| Compound | Symmetry | Method | Result |
|---|---|---|---|
| F2I2O6Sn | P2_1, No. 4 | r2SCAN+rVV10 | hole effective mass at 2° from [10−1] 3.0 m0; hole effective mass along b 12 m0; hole effective mass at 10° from [101] 36 m0 |
| Li2TeBr6 | P-31m | r2SCAN+rVV10 | hole effective mass in the ab plane 2.2 m0; effective mass of holes in the c direction 1.0 m0 |
| DyLa3O6 | R-3, No. 148 | r²SCAN | hole effective mass in the ab plane 6.3 m0; effective mass of holes in the c direction 14 m0 |
| Al2ClIS2 | Cm, No. 8 | r2SCAN+rVV10 | hole effective mass along b 0.26 m0; effective mass of holes in the c direction 7.2 m0 |
| HgK2S4Ti | I-4, No. 82 | r2SCAN+rVV10 | hole effective mass in the ab plane 2.2 m0; effective mass of holes in the c direction 1.7 m0 |
| RbHg2O2 | P-1 | r²SCAN | mh at 7° to [100] 0.95 m0; effective hole mass at 19 degrees from the direction perpendicular to the a–c plane 13 m0; mh* (⊥ ab plane) 26 m0 |
| O13Te2W2Y2 | P-1, No. 2 | r²SCAN | hole effective mass at 21° from [1−10] 3.2 m0; hole effective mass at 8° from [110] 4.3 m0; hole effective mass at 16° from the c axis 5.3 m0 |
| HO8Se2Tl3 | C2/m, No. 12 | r²SCAN | mh* (9° from a*) 2.3 m0; hole effective mass along b 2.6 m0; hole effective mass at 9° from the c axis 3.7 m0 |
| LiO2 (lithium superoxide) | Pbca, No. 61 | r²SCAN | hole effective mass along b 1.6 m0; effective hole mass parallel to a 2.1 m0 |
| Al2B2O7Sr | R32, No. 155 | r²SCAN | hole effective mass in the ab plane 16 m0; effective mass of holes in the c direction 4.0 m0 |
| H10Ra4Sr | R-3m, No. 166 | r²SCAN | hole effective mass in the ab plane 0.69 m0; effective mass of holes in the c direction 5.4 m0 |
| BaO8P2Te | R32, No. 155 | r²SCAN | hole effective mass in the ab plane 9.6 m0; effective mass of holes in the c direction 5.5 m0 |
| Ba4OP2 | Cmce, No. 64 | r2SCAN+rVV10 | effective mass of holes in the c direction 0.77 m0; effective hole mass parallel to a 1.2 m0; hole effective mass along b 1.2 m0 |
| N2TeThZr | P2_1/m, No. 11 | r²SCAN | hole effective mass along b 0.24 m0; hole effective mass at 6° from [101] 1.1 m0; hole effective mass along [10−1] 2.5 m0 |
| Cs2ZrIBr5 | I4mm | r2SCAN+rVV10 | hole effective mass in the ab plane 1.7 m0; effective mass of holes in the c direction 0.77 m0 |
| Be2Cl6CsK | C2/c, No. 15 | r2SCAN+rVV10 | hole effective mass at 2° from [101] 2.1 m0; hole effective mass along b 2.6 m0; hole effective mass at 14° from [10−1] 23 m0 |
| AlO6PuSr | P-31c, No. 163 | r²SCAN | hole effective mass in the ab plane 4.3 m0; effective mass of holes in the c direction 1.9 m0 |
| PaRhSbH | P3m1 | r²SCAN | hole effective mass in the ab plane 1.6 m0; effective mass of holes in the c direction 1.0 m0 |
| CsLi2P | R-3m, No. 166 | r2SCAN+rVV10 | hole effective mass in the ab plane 0.47 m0; effective mass of holes in the c direction 8.8 m0 |
| LiZnPdF6 | P42nm | r²SCAN | hole effective mass in the ab plane 40 m0 |
| Cl8KNp2Rb | P-1, No. 2 | r2SCAN+rVV10 | effective hole mass parallel to a 29 m0 |
| BaSn(SO4)2 | P-3 | r²SCAN | hole effective mass in the ab plane 5.9 m0; effective mass of holes in the c direction 4.8 m0 |
| Mn2O8Sr3 | R-3m, No. 166 | r2SCAN+U | hole effective mass in the ab plane 6.2 m0 |
| AuBaHoTe3 | Cmcm, No. 63 | r2SCAN+rVV10 | effective hole mass parallel to a 0.18 m0; effective mass of holes in the c direction 0.69 m0; hole effective mass along b 0.87 m0 |
| Er2O11Te4 | C2/c, No. 15 | r²SCAN | hole effective mass at 4° from the c axis 1.1 m0; hole effective mass along b 6.0 m0; mh* (4° from a*) 6.6 m0 |
| BaIn2Te4 | I4/m, No. 87 | r2SCAN+rVV10 | hole effective mass in the ab plane 1.4 m0; effective mass of holes in the c direction 0.30 m0 |
| CsH6PbRh | P3m1, No. 156 | r²SCAN | hole effective mass in the ab plane 2.7 m0; effective mass of holes in the c direction 3.0 m0 |
| CuGdRaS3 | Cmcm, No. 63 | r²SCAN | effective hole mass parallel to a 0.62 m0; effective mass of holes in the c direction 1.8 m0; hole effective mass along b 2.8 m0 |
| C12H19N3O3 | P2_1, No. 4 | r2SCAN+rVV10 | hole effective mass along b 4.2 m0; mh* (9° from a*) 34 m0 |
| BaCu2H6Rb2 | C2/m, No. 12 | r²SCAN | hole effective mass along b 1.2 m0; hole effective mass at 9° from the c axis 9.7 m0; mh* (9° from a*) 20 m0 |
| C4H9N4Sb | P-1, No. 2 | r2SCAN+rVV10 | mh* (18° from a*) 6.7 m0; hole effective mass at 21° from [1−10] 10 m0; hole effective mass at 6° from the c axis 32 m0 |
| PrSBr | P21/c | r2SCAN+rVV10 | effective mass of holes in the c direction 0.40 m0; hole effective mass along b 5.1 m0; mh* normal to the bc plane 30 m0 |